First-principles data

PBEsol predicts that a V_{O}⁰ center in Ba2LaO6Ru [R-3, no. 148] (periodic cell with 30 atoms) (remark: not the ground state) has a net spin moment of the cell of 7 μB and a largest spin moment on one atom of 1.424 μB.
mBEEF gives the point defect $\mathrm{Ru_{Rh}}$ in ScRh$_{2}$NiB (scandium rhodium nickel boride) [P4/mmm, No. 123] (1 out of 12) a density of states within about 0.4 eV of the Fermi level of 0.404 states/eV per atom.
SCAN predicts that PdAu12Ag3 [P4/mmm] has a density of states within about 0.4 eV of the Fermi level of 0.306 states/eV per atom.
r2SCAN predicts that the point defect $\mathrm{Si_{Ga}}$ (site 4 of 5) in Al$_{3}$Ga$_{5}$N$_{5}$P$_{3}$ [P3m1, No. 156] (1 out of 15) has a density of states within about 0.4 eV of the Fermi level of 0.093 states/eV per atom.
PBEsol gives the Mg-Ni compound MgNi$_{3}$ [P$\bar{4}$m2, No. 115] a formation energy of -0.10 eV/atom.
HSE12s predicts that the point defect $\mathrm{Br_{Cl}}$ in a sheet of CoO$_{8}$Cl$_{2}$ (1 out of 6) (remark: doubtful) has an electron affinity of 4.66 eV.
HSE12s predicts that cementite-type Cr$_{3}$C(0 1 0) (thickness t = 13.2 Å) has a work function of 4.44 eV.
r2SCAN gives Ti$_{4}$TaAl$_{2}$C$_{3}$ (titanium tantalum aluminum carbide) [R3m, No. 160] a lattice constant a of 3.075 Å and a lattice constant c of 48.49 Å.
PBEsol gives AgYSSe(0001) [R$\bar{3}$m, No. 166] (thickness t = 10.9 Å) an electron affinity of 4.58 eV.
optPBE-vdW gives the Ti-Al compound TiAl$_{3}$ [I4/mmm, No. 139] a density of states within about 0.4 eV of the Fermi level of 0.399 states/eV per atom.
PET-OMAD-S (machine-learned potential) predicts that the point defect $\mathrm{Va_{La}}^{×}$ in Mg-La-Ru compound MgLaRu [P31m, No. 157] (27-site supercell, all Δμ = 0 relative to the elemental phases) has a formation energy of 3.65 eV.
HSE06 predicts that the point defect $\mathrm{Nb_{Ge}}$ in Sr$_{2}$GeO$_{4}$ [P2$_{1}$/c, No. 14] (1 out of 4) has a theoretical widest gap near the Fermi level of 3.529 eV, a theoretical gap between filled and empty levels of 1.448 eV, a net spin moment of the cell of 1 μB and a largest spin moment on one atom of 0.663 μB.